Computed values

CdHg3S2Te2 [R3m], neutral Hg_{Cd} defect, 32-atom supercell; HSE06; calculated electronic gap between occupied and empty levels 0.000 eV
Ca6S5 [C2/m], Sb substituting for S (site 3 of 3), 1 in 15; r²SCAN+D3(BJ); calculated electronic gap between occupied and empty levels 0.220 eV
Mg2Cd2S3Te [R3m], Bi_{Te} defect, 1-in-4 replacement; r²SCAN+D3(BJ) (remark: doubtful: the moment doesn't fit the electron count, so bands are partly filled on this k-mesh); calculated electronic gap between occupied and empty levels 0.000 eV
In2Ga4P3Sb3 [P3m1]; HISS; calculated electronic gap between occupied and empty levels 0.000 eV
SrHfO3 [Pnma], Ti substituting for Sr, 1 in 8; GW (G₀W₀@HSE06); calculated electronic gap between occupied and empty levels 3.018 eV
In4GaAs2Sb3 [I-4m2], neutral Ga_{In} defect (next to 4 Sb), 30-atom supercell; TPSSh; calculated electronic gap between occupied and empty levels 0.089 eV
α-alumina, Fe_{Al} defect, 1-in-16 replacement; PBEsol+SOC; calculated electronic gap between occupied and empty levels 0.892 eV
PtPd12Sn3 [P4/mmm], Cu_{Pd} defect (site 2 of 5), 1-in-24 replacement; HSE06; calculated electronic gap between occupied and empty levels 0.000 eV